Simulation summary

MnCo₂Ni (space group I4̄m2, tetragonal) / DFT-PBEsol / c33 384.6 GPa / c44 176.8 GPa / isotropic Poisson ratio (VRH) 0.269 / longitudinal acoustic velocity (polycrystalline average) 6.716 km/s / aggregate shear-wave velocity V_S 3.775 km/s / Debye temperature Θ_D from the average sound velocity 574.5 K